Calculated properties

amorphous SiO2 with 4.1 OH per nm², reaction [C4H9O3P]H* + HfCp2Me2 → [C4H9O3P]Hf(C5H5)2Me* + CH4 (HfCp2Me2 = bis(cyclopentadienyl)dimethylhafnium) at a full inhibitor layer of butylphosphonic acid (bound by BuPO3H2 + OH* → PC4H10O3* + H2O; 3.4 per nm²), 1.45 nm² cell, gas at 10 Pa
functional: transition-state theory on r²SCAN+rVV10
remark: not checked against measurements; one patch of a glass that a learned potential made; the slab has a lower form; with estimated vibrations
log10 of the net rate per site in s⁻¹, ignoring competing reactions (150 °C): -0.1
log10 of the net rate per site in s⁻¹, ignoring competing reactions (250 °C): -0.4
log10 of the net rate per site in s⁻¹, ignoring competing reactions (350 °C): -0.6